First-principles data

formula, space group, case, functional, mean density of states in a window of roughly ±0.4 eV centred on EF [states/eV per atom], uniaxial stress (tension positive) [GPa]
BaCa3Rh6Cu2, R3m, "uniaxially strained by -3.6% along [0001], zero transverse strain", r2SCAN, 0.823, -6.740